(0001)-oriented wurtzite-phase ZnO, surface-hydroxylated to 5.6 bridging OH groups/nm², surface Zn atom (bonded to 3 O, and to O of the adsorbate; 1.2 Å below the adsorbate-free surface's top heavy atom) beside reacted iPrOH (split into C3H7O (on Zn) and H (on O)), coverage 0.92 × 10¹⁴ cm⁻² by r²SCAN+rVV10 (remark: the slab has an unscreened polarization field; other products may be lower) -> shortest Zn–O bond 1.99 Å, Zn-O bond length (max) 2.02 Å, distance from surface Zn to the bonded O atom of the adsorbate 1.96 Å